crystal; space group; case; theory; remark; result
β-Si3N4(0001) surface terminated with 6.0 NH2 and 6.0 NH per nm²; -; "band of the C-C stretch of CH3 bonded to C (mixed with the rock of CH3 bonded to C; the higher in wavenumber of 2 such; 2 modes per cell) at the reacting site after the step N-H* + Hf(NEtMe)4 → N-Hf(NEtMe)3* + HNEtMe, 1.5 nm² cell"; r2SCAN+rVV10; "not checked against measurements; the product may have lower forms"; IR band intensity per simulation cell (electric field along the surface normal) 2.1 km/mol
DMATMS/Re(0001) adsorption system with a bare substrate surface; -; coverage 0.95 per nm², intact; r2SCAN+rVV10; -; "closest bonding distance of adsorbate N to surface Re 2.42 Å; largest change in silicon-nitrogen bond length on adsorption 0.084 Å; largest change in carbon-nitrogen bond length on adsorption 0.031 Å; largest change in silicon-carbon bond length on adsorption -0.018 Å"
surface reaction H2(a) → 2 H(a) on rhodium (211) precovered with 2.2 MeCp per square nanometre; -; 1.78 nm² cell; RPBE//rev-vdW-DF2; no saddle, as the path falls straight to the products; height of the proposed path's energy maximum above the individually adsorbed products 0.67 eV
polar orthorhombic (Pca21) HfO2 with Cr on 12.5% of the cation sites and compensating vacancies on 3.12% of the O sites; -; stress-free, one quasi-random Hf28Cr4O62 cell; r2SCAN meta-GGA; not checked against measurements; computed VBM–CBM gap (counting any defect levels) 2.05 eV
rhombohedral lanthanum aluminium oxide; -; Bi substitutional on Al, net spin 1 μB at charge +1 and 0 μB at charge 0; HSE06 + one-dimensional multiphonon theory; "one charge is never the lowest (negative U); depends on where the coupling is taken; such values missed their lab check badly, and real capture can be far faster"; "direct multiphonon hole capture cross-section at 300 K, charge state 0 4.4e-22 cm²; direct multiphonon hole capture cross-section at 150 K, charge state 0 5.2e-23 cm²; direct multiphonon hole capture cross-section at 450 K, charge state 0 3.9e-21 cm²; hole trapping coefficient at 300 K via direct multiphonon emission, trap charge state 0 prior to capture 3.1e-15 cm³/s; thermal activation energy of σp near 300 K, hole capture by the defect in charge state 0 0.12 eV"
Ga+P co-substituted Hf0.5Zr0.5O2 with the tetragonal P42/nmc structure (cation-site fractions: 3.12% Ga, 3.12% P); -; stress-free, one quasi-random Hf15Zr15GaPO64 cell; DFT-LDA; not checked against measurements; "pseudocubic lattice parameter, shortest axis 5.011 Å; median of the three pseudocubic lattice parameters 5.020 Å; maximum pseudocubic lattice parameter 5.098 Å"
luzonite Ga3AlAs4; P-43m; Ag on Al's site, an ordered alloy; r2SCAN meta-GGA; -; "r_min(Ag–As), charge state q = -1 2.52 Å; off-centre displacement of the Ag atom at charge -1 0.02 Å; r_min(Ag–As), charge state q = -2 2.51 Å; off-centre displacement of the Ag atom at charge -2 0.01 Å"
fluorinated C-type In2O3(111) with 3.4 bridging F per nm²; -; recoil ejection of O from the surface, kick 25° from the outward normal at a random open azimuth to the O atom, which has 3 O-In bonds to the surface and lies 0.63 Å below the highest atom, 1.78 nm² cell at 0 K, one trajectory after a recoil of 7.707 eV; r2SCAN molecular dynamics; -; "height gained by the oxygen atom after 6.69 fs 0.57 Å; height gained by the oxygen atom after 13.16 fs 1.06 Å; height gained by the oxygen atom after 21.05 fs 1.53 Å; height gained by the oxygen atom after 32.16 fs 2.03 Å; height gained by the oxygen atom after 47.5 fs 2.54 Å; height gained by the oxygen atom after 67.94 fs 3.02 Å"
the reaction Mo((CH3)3CN)2(N(CH3)2)2* → Mo((CH3)3CN)(N(CH3)2)2* + (CH3)3CN* on Mo(321) precovered with 7.8 H per nm²; -; 1.67 nm² cell; r2SCAN+rVV10//rev-vdW-DF2; "the same calculation in rev-vdW-DF2 missed its lab check on clean surfaces' barriers; the clean surface's value is doubtful"; TS energy shift, covered minus clean surface, gas-referenced 0.67 eV
baddeleyite (zirconium(IV) oxide); -; Se substitutional on O, on the O site with 3 Zr neighbours at a mean 2.09 Å, net spin 0 μB at charge +8 and 1 μB at charge +7; r2SCAN meta-GGA; "it has rearranged away from the named sites; one charge is never the lowest (negative U); an unsure charge correction; such values missed their lab check"; "effective vibrational energy ħΩ of the charge +8 state along the +8/+7 configuration coordinate 33 meV; structural relaxation energy of the q = +7 state from the atomic positions of the q = +8 state 1.96 eV; Huang–Rhys S of the final charge state +7 after a vertical transition at the geometry of charge state +8 73; effective vibrational energy ħΩ of the charge +7 state along the +8/+7 configuration coordinate 24 meV; photoluminescence linewidth at 0 K for recombination of a conduction-band electron with the defect in charge state +8 0.55 eV"
iridium(IV) oxide; P42/mnm; rutile-type structure, in shear on (001) along [010], other stresses relaxed; RPBE; past the peak, where the crystal may have given way; τ_true at shear strain γ = 38.5% 31.0 GPa
amorphous In-Ga-Zn-O (In:Ga:Zn = 2:1:3); -; "O atom (bonded to 1 In and 3 Zn; 3.44 Å from the defect) at an O vacancy (charge +2; the missing O was bonded to 3 In and 1 Zn; nearest metals In at 2.2 Å, Zn at 2.4 Å, In at 2.4 Å, In at 2.5 Å and Zn at 2.8 Å)"; HSE06 on r2SCAN geometries; "such values missed their lab check; a learned potential made the glass"; electric quadrupole coupling constant C_Q of the O-17 nucleus 2.25 MHz
clean Si(111)-(2×2) adatom reconstruction; -; "reaction Si2Cl6(g) → Si2Cl5* + Cl* (dissociative adsorption; Si2Cl5 goes to the Si rest atom and Cl to the Si adatom) at an adatom and the nearest rest atom (bare Si and bare Si), 1.54 nm² cell"; transition-state theory on rev-vdW-DF2//r2SCAN+rVV10; r2SCAN+rVV10 missed its lab check on barriers; "log10 r (r in s⁻¹ per free site), from the gas phase at 1 Torr and 400 °C 2.0; log10 r (r in s⁻¹ per free site), from the gas phase at 1 Torr and 600 °C 1.6; log10 r (r in s⁻¹ per free site), from the gas phase at 1 Torr and 800 °C 1.4; log10 r (r in s⁻¹ per free site), from the gas phase at 1 Torr and 1000 °C 1.3; lg(k/s⁻¹), adsorbed state → TS, at 400 °C 10.5; lg(k/s⁻¹), adsorbed state → TS, at 600 °C 10.8"
bare Ir(111); -; "C atom (in C5H5Mg; bonded to H, 2 C and Mg; one of 5 alike) of reacted MgCp2 (split into C5H5Mg (on Ir) and C5H5 (on Ir)), coverage 0.98 per nm²"; PBEsol ΔSCF on r2SCAN+rVV10 geometries; "its lab check passed, but had no case like this; other products may be lower; a charge-transfer final state, so the main line may lie higher"; C 1s BE (vs. EF, one-point calibration to experiment) 284.12 eV
α-cristobalite SiO2(101) with 4.9 F per nm²; -; "N atom (in C6H18N3Zr; bonded to 2 C and Zr; one of 2 alike) of reacted Zr(NMe2)4 (split into C6H18FN3Zr (with F from the slab, on O and Si) and C2H6N (on Si)), coverage 0.61 per nm²"; PBEsol ΔSCF on r2SCAN+rVV10 geometries; "its lab check passed, but had no case like this; other products may be lower"; binding energy Eb of the nitrogen 1s level with respect to the vacuum level of the surface without adsorbates (calibrated to one measured line) 404.27 eV
alpha-aluminum(III) oxide; R-3c; Se substitutional on O, charge +1, spin 1/2, about C2 symmetry, nucleus: O with 4 Al at 1.83 to 2.11 Å, 2.77 Å from the atom with the most spin, mean of 2 alike; r2SCAN on HSE06 geometries; "this charge is never the stable one; in a test radical the isotropic part was over 25% off the all-electron value"; "a_iso(¹⁷O) -6.26 MHz; anisotropic ¹⁷O hyperfine coupling constant b (A∥ = a + 2b) -2.91 MHz"